Simulation summary

LAK on r2SCAN geometries predicts that an O atom (bonded to 1 Ga and 2 Zn; 3.57 Å from the defect) at an O vacancy (charge 0; the missing O was bonded to 2 In and 1 Zn; nearest metals Zn at 1.7 Å, In at 1.9 Å, In at 2.4 Å, Zn at 2.9 Å and Zn at 3.1 Å) in a-InGaZnO4 (cooling rate 270 K/ps) (remark: such values missed their lab check; a learned potential made the glass) has a ¹⁷O NMR quadrupolar coupling parameter C_Q of 4.83 MHz.